Simulation summary

[r²SCAN+rVV10] Ga3 S4 (space group R-3m, rhombohedral): crystal density = 4.33 g/cm³, decomposition energy (negative if stable) = 145 meV/atom, cohesive energy per atom = 3.72 eV per atom, density of states at the Fermi energy = 0.14 per eV per atom
[r²SCAN+rVV10] Ge1 In2 Pt1 S5 (space group P2_1/m, monoclinic), non-spin-polarized: average volume per atom = 21 Å3/atom
[r²SCAN+U] Fe2 Mn5 O8 (space group P1, triclinic): crystal density = 5.19 g/cm³, decomposition energy (negative if stable) = 68 meV/atom
[r²SCANh] Be4 Ga2 Ge3 N10 Si1 (space group C2, monoclinic): average volume per atom = 9 Å3/atom
[r²SCAN+rVV10] Al2MoTe4 (space group Cmcm): average volume per atom = 35 Å3/atom
[r2SCAN] Mn4Ga (space group R-3m): net magnetization = 0.0 μB per atom
[r²SCAN+rVV10] ScVAsSe2 (space group C2/m): heat of formation = -1.3 eV per atom
[r2SCAN] Co1 Ru2 (space group R-3m, rhombohedral): bulk modulus K = 282 GPa
[PBEsol] rhodium monoboride (space group P6_3/mmc, hexagonal): crystal density = 9.48 g/cm³, decomposition energy (negative if stable) = -76 meV/atom, density of states at the Fermi energy = 0.14 per eV per atom
[r²SCANh] P4 Sc1 Y3 (space group R-3m, rhombohedral): heat of formation = -1.8 eV per atom
[r²SCAN+rVV10] Mo1 Nb2 O6 (space group C2, monoclinic): average volume per atom = 11 Å3/atom
[r2SCAN] Si1 Ti8 (space group C2/c, monoclinic): heat of formation = -0.2 eV per atom
[r2SCAN] BaSrTbBiO6 (space group F-43m): heat of formation = -2.6 eV per atom
[r2SCAN] B2 Co4 Ir1 W1 (space group P2_1/m, monoclinic) (remark: the magnetic order is undecided): maximum local moment m_max = 1.38 Bohr magnetons, net magnetization = 0.00 T, absolute spin polarisation at the Fermi level = 0.00 %, FM stabilisation energy against the most favourable competing order = -0.2 meV per magnetic atom
[r2SCAN] Ga1 Mn1 Pd1 (space group P6_3/mmc, hexagonal): crystal density = 8.57 g/cm³, decomposition energy (negative if stable) = -31 meV/atom, cohesive energy per atom = 3.90 eV per atom, density of states at the Fermi energy = 0.32 per eV per atom
[r²SCAN+rVV10] F8 Se1 Ti1 (space group Immm, orthorhombic): net magnetization = 0.0 μB per atom